Calculated properties

With PBEsol, we obtain for ordered Mg0.5Cd0.5O [C2/c] an average of the 2 shortest interatomic distances from the Cd site of 2.123 Å.